Calculated properties

* ordered SiTe1.5S0.5 (space group Cm): r2SCAN+D3(BJ) (remark: doubtful: the cell and its end members may not have kept one structure) energy of mixing ΔE_mix (reference states: SiS2 and SiTe2, both in space group Ibam) 25.88 meV/atom
* ordered SiTe0.5S1.5 (space group Cm): HSE06+D3 (remark: doubtful: the cell and its end members may not have kept one structure) energy of mixing ΔE_mix (reference states: SiS2 and SiTe2, both in space group Ibam) 22.56 meV/atom